At the ωB97M-V//ωB97X-D3(BJ) level, gaseous RuOBr3 (name: tribromooxoruthenium) shows an energy change of the cation on relaxation from the neutral geometry of -0.21 eV and a ΔE for anion relaxation from the neutral equilibrium structure of -0.36 eV.
At the ωB97M-V//ωB97X-D3(BJ) level, gaseous TiF(NH2) (name: amidofluorotitanium) shows an energy change of the cation on relaxation from the neutral geometry of -0.21 eV and a ΔE for anion relaxation from the neutral equilibrium structure of -0.04 eV.
According to ωB97M-V//ωB97X-D3(BJ), gaseous MoO2Me (name: methyldioxomolybdenum) has an energy change of the cation on relaxation from the neutral geometry of -0.30 eV.
At the ωB97M-V//ωB97X-D3(BJ) level, gaseous Ta(NMe2)5 (name: pentakis(dimethylamido)tantalum (PDMAT)) shows an energy change of the cation on relaxation from the neutral geometry of -0.85 eV.
According to ωB97M-V//ωB97X-D3(BJ), gaseous Ir(CO)3(NO) (name: tricarbonyl(nitrosyl)iridium) has an energy change of the cation on relaxation from the neutral geometry of -1.19 eV and a ΔE for anion relaxation from the neutral equilibrium structure of -1.01 eV.
At the ωB97M-V//ωB97X-D3(BJ) level, gaseous AlMe2Cl (name: chlorodimethylaluminium (DMAC)) shows an energy change of the cation on relaxation from the neutral geometry of -0.60 eV.
At the ωB97M-V//ωB97X-D3(BJ) level, gaseous SnCl3(NMe2) (name: trichloro(dimethylamido)tin) shows an energy change of the cation on relaxation from the neutral geometry of -0.68 eV and a ΔE for anion relaxation from the neutral equilibrium structure of -1.42 eV.
According to ωB97M-V//ωB97X-D3(BJ), gaseous RhCl2 (name: rhodium dichloride) (remark: a ground state's spin is unsure) has an energy change of the cation on relaxation from the neutral geometry of -0.07 eV.
According to ωB97M-V//ωB97X-D3(BJ), gaseous P(tBu) (name: (tert-butyl)phosphorus) has an energy change of the cation on relaxation from the neutral geometry (with rearrangement) of -1.47 eV and a ΔE for anion relaxation from the neutral equilibrium structure of -0.06 eV.
According to ωB97M-V//ωB97X-D3(BJ), gaseous HfEt(NMe2)3 (name: tris(dimethylamido)(ethyl)hafnium) has an energy change of the cation on relaxation from the neutral geometry (with rearrangement) of -0.76 eV.
According to ωB97M-V//ωB97X-D3(BJ), gaseous SeMe(SH) (name: methyl(sulfanyl)selenium) has an energy change of the cation on relaxation from the neutral geometry of -0.61 eV.
According to ωB97M-V//ωB97X-D3(BJ), gaseous GaMe2(acac) (name: (acetylacetonato)dimethylgallium) has an energy change of the cation on relaxation from the neutral geometry of -0.34 eV.
At the ωB97M-V//ωB97X-D3(BJ) level, gaseous BrNO (name: nitrosyl bromide) shows an energy change of the cation on relaxation from the neutral geometry of -0.62 eV and an energy change of the anion on relaxation from the neutral geometry (anion consists of weakly bound fragments) of -0.92 eV.
At the ωB97M-V//ωB97X-D3(BJ) level, gaseous IrFCl2 (name: dichlorofluoroiridium) (remark: a ground state's spin is unsure) shows an energy change of the cation on relaxation from the neutral geometry of -0.16 eV.
According to ωB97M-V//ωB97X-D3(BJ), gaseous Cu(dmap)2 (name: bis(1-dimethylamino-2-propoxo)copper) has an energy change of the cation on relaxation from the neutral geometry of -0.58 eV.
At the ωB97M-V//ωB97X-D3(BJ) level, gaseous TiF4(PH3) (name: tetrafluoro(phosphine)titanium) shows an energy change of the cation on relaxation from the neutral geometry (cation consists of weakly bound fragments) of -1.70 eV and an energy change of the anion on relaxation from the neutral geometry (anion consists of weakly bound fragments) of -1.05 eV.
At the ωB97M-V//ωB97X-D3(BJ) level, gaseous Ru(CO)3(PF3) (name: tricarbonyl(trifluorophosphine)ruthenium) shows an energy change of the cation on relaxation from the neutral geometry of -1.05 eV and a ΔE for anion relaxation from the neutral equilibrium structure of -0.43 eV.
At the ωB97M-V//ωB97X-D3(BJ) level, gaseous ZrCl3(NCO) (name: trichloro(isocyanato)zirconium) shows an energy change of the cation on relaxation from the neutral geometry of -0.48 eV and a ΔE for anion relaxation from the neutral equilibrium structure of -0.59 eV.
At the ωB97M-V//ωB97X-D3(BJ) level, gaseous Pt(C2H4)(CO)3 (name: tricarbonyl(ethylene)platinum) shows an energy change of the cation on relaxation from the neutral geometry of -0.88 eV.
According to ωB97M-V//ωB97X-D3(BJ), gaseous AgCl(CO) (name: carbonylchlorosilver) has an energy change of the cation on relaxation from the neutral geometry of -0.15 eV and a ΔE for anion relaxation from the neutral equilibrium structure of -0.36 eV.
According to ωB97M-V//ωB97X-D3(BJ), gaseous GaBr3 (name: gallium tribromide) has an energy change of the cation on relaxation from the neutral geometry of -0.63 eV and a ΔE for anion relaxation from the neutral equilibrium structure of -1.30 eV.
At the ωB97M-V//ωB97X-D3(BJ) level, gaseous SBr (name: sulfur monobromide) shows an energy change of the cation on relaxation from the neutral geometry of -0.11 eV and a ΔE for anion relaxation from the neutral equilibrium structure of -0.13 eV.
According to ωB97M-V//ωB97X-D3(BJ), gaseous Ir(O2CH) (name: (formato)iridium) (remark: a ground state's spin is unsure) has an energy change of the cation on relaxation from the neutral geometry of -0.62 eV and an anion energy at the rearranged equilibrium geometry minus that at the neutral geometry of -0.39 eV.
At the ωB97M-V//ωB97X-D3(BJ) level, gaseous ZnEt2(NMe3) (name: diethyl(trimethylamine)zinc) shows an energy change of the cation on relaxation from the neutral geometry of -0.86 eV.
At the ωB97M-V//ωB97X-D3(BJ) level, gaseous MoF(OH) (name: fluoro(hydroxo)molybdenum) shows an energy change of the cation on relaxation from the neutral geometry of -0.41 eV.
According to ωB97M-V//ωB97X-D3(BJ), gaseous BCl(PH3) (name: chloro(phosphine)boron) (remark: a ground state's spin is unsure; the neutral has a lower form) has an energy change of the cation on relaxation from the neutral geometry of -2.10 eV.
According to ωB97M-V//ωB97X-D3(BJ), gaseous Nb(SH)2 (name: bis(sulfanyl)niobium) has an energy change of the cation on relaxation from the neutral geometry of -0.33 eV.
At the ωB97M-V//ωB97X-D3(BJ) level, gaseous TaCl4(StBu) (name: (tert-butanethiolato)tetrachlorotantalum) shows an energy change of the cation on relaxation from the neutral geometry of -1.14 eV and a ΔE for anion relaxation from the neutral equilibrium structure of -0.25 eV.
At the ωB97M-V//ωB97X-D3(BJ) level, gaseous RuCpMe(CO)2 (name: dicarbonyl(cyclopentadienyl)(methyl)ruthenium) shows an energy change of the cation on relaxation from the neutral geometry of -0.57 eV.
According to ωB97M-V//ωB97X-D3(BJ), gaseous SiEt3 (name: triethylsilicon) has an energy change of the cation on relaxation from the neutral geometry of -1.03 eV and a ΔE for anion relaxation from the neutral equilibrium structure of -0.58 eV.
According to ωB97M-V//ωB97X-D3(BJ), gaseous FeCl(CO)2 (name: dicarbonylchloroiron) (remark: a ground state's spin is unsure) has an energy change of the cation on relaxation from the neutral geometry of -0.52 eV.
According to ωB97M-V//ωB97X-D3(BJ), gaseous CoBr2 (name: cobalt dibromide) (remark: a ground state's spin is unsure) has an energy change of the cation on relaxation from the neutral geometry of -0.06 eV.